Simulation summary

When skutterudite cobalt triarsenide (Im-3, no. 204) is calculated with r2SCAN with HSE06 band edges, the p type limit above valence band is -1.28 eV and the n type limit below conduction band is -0.66 eV.